Calculations on hexagonal Mg3BN3 (-3% equibiaxial strain in (0001), other strain components zero) with r²SCAN yield a computed lowest direct band-gap energy E_dir of 2.105 eV.